Sc₄AlN₅ [Immm, orthorhombic], (010) surface, 8.9-Å-thick slab / HSE03 / electron affinity: 2.84 eV
Zn₂SeTe [P3m1, trigonal], (112̄0) surface, 6.2-Å-thick slab / PBEsol+U / electron affinity: 3.47 eV
indium antimonide, (110) surface, 13.8-Å-thick slab / DFT-PBE / electron affinity: 3.95 eV [expt.: electron affinity = 4.59 eV (single crystal, (110) face, photoelectric threshold minus gap)]
In2SeS [P-3m1], sheet, 2 layers / PBE+D3(BJ) / electron affinity: 4.54 eV
Ga₂SeS [P3m1, trigonal], 2D slab, thickness of 4 layers / PBE+D3 (remark: doubtful) / electron affinity: 4.24 eV
Sn₂S₃Se [Cm, monoclinic], 2D slab, thickness of 2 layers / PBE+D3 (remark: doubtful) / electron affinity: 5.11 eV
LiSi₂N₃, (110)-oriented film, roughly 9 angstroms thick, using the ordered phase's crystallographic axes, outermost lithium atoms replaced by sodium / WC / electron affinity: 1.17 eV
thallium gallium diselenide [I4/mcm, tetragonal], (100) surface, 15.6-Å-thick slab / HSE06@PBE / electron affinity: 4.82 eV
monoclinic HfO2 [P21/c], (001) surface, 13.2 Å film / DFT-r2SCAN / electron affinity: 3.09 eV [expt.: HfO2 (phase not stated): electron affinity = 2.7 eV]
Sc4InN5 [I4/mmm], (110) surface, 4.5 Å film / WC / electron affinity: 2.43 eV
Ge₂Bi₃SbTe₈ [Pm, monoclinic], 2D slab, 1L / rev-vdW-DF2 / electron affinity: 4.32 eV
NaLiC₂ [Imm2, orthorhombic], (100) surface, 6.1-Å-thick slab / DFT-PBEsol / electron affinity: 1.73 eV
Sn5S7Se3 [Cm], sheet, 2 layers / PBE+D3(BJ) (remark: doubtful) / electron affinity: 5.29 eV
reidite (zirconium silicate) [I4₁/a, tetragonal], (001) surface, 13.3-Å-thick slab / DFT-HSE06 / electron affinity: 2.85 eV
Hf₃Se₅S [P31m, trigonal], 2D slab, 1L / rev-vdW-DF2 / electron affinity: 5.14 eV
2H-tin disulfide [P3̄m1, trigonal], 2D slab, 1L / DFT-r2SCAN / electron affinity: 5.19 eV [expt.: SnS2 (P-3m1): electron affinity = 4.16 eV (single crystal, 300 K, slight surface contamination, possible band bending, XPS and IPES)]